Ga2In2S3Se (Pm, monoclinic) by GGA-PBEsol -> relative permittivity ε_r (electronic contribution, averaged over directions) 11.03, polarization-averaged long-wavelength refractive index 3.321
Ge3SnSi2N8 (Pm, monoclinic) by PET-OMat-S+D3(BJ) (machine-learned potential) (remark: doubtful: the cell and its end members may not have kept one structure) -> excess enthalpy over a mechanical mixture of P-6 Ge3Si3N8 and P-6 Ge3Sn3N8 57.68 meV/atom
TiGeSi(0 1 0) surface (Fdd2, orthorhombic), slab thickness = 4.3 Å by GGA-PBE (remark: doubtful: it includes the strain energy of another functional's geometry) -> surface energy σ 1.53 J/m2
tetragonal Fe2B(1 0 1) surface, slab thickness = 6.4 Å by GGA-PBEsol -> WF 4.43 eV [experimental value: Fe2B (I4/mcm): work function = 3.3 eV]